DFT results

BiSb3Se4Te2 (Cm, No. 8) by rVV10 (remark: without LO-TO splitting) -> top optical phonon 173 cm-1
Cr2TeO6 (P4_2/mnm, No. 136), (001) face, film 13.7 angstroms in thickness by HSE03 (remark: doubtful: the cell's symmetry or starting geometry may have kept it from a lower structure) -> net moment 0.52 μB/atom